{"formula": "CuAl2", "sg": "I4/mcm, no. 140", "case": "unsupported 1.84-nm-thick nanosheet with (110) faces, made, 17 atomic layers, both faces Al-terminated and cut 1.35 Å above the next Al layer, with 4.9 O atoms/nm² adsorbed in an ordered layer on the top face", "xc": "PBEsol on rescaled r2SCAN geometries", "remark": "not checked against measurements", "oxygen adsorption energy ΔE_ads per adatom (referenced to ½ O2, negative if favorable, without zero-point correction) [eV]": -4.16}
{"formula": "methylated amorphous SiO2 (a model of SiOCH), with 2.8 Si-CH3 and 1.4 OH per nm²", "case": "reaction C-H* + RuO4 → C-(RuO4·H)* at a full inhibitor layer of butanoic acid (bound by nPrCOOH + OH* → C4H7O2* + H2O; 0.7 per nm²), 1.45 nm² cell, gas at 10 Pa", "xc": "transition-state theory on r2SCAN+rVV10", "remark": "not checked against measurements; one patch of a glass that a learned potential made; the slab may have a lower form; with estimated vibrations", "log₁₀ of the Arrhenius prefactor for the surface reaction starting from the adsorbed state, in s⁻¹, at 250 °C": 11.6, "log10 of the first-order rate constant for reaction of the adsorbed species, in s⁻¹, at 250 °C": 0.4}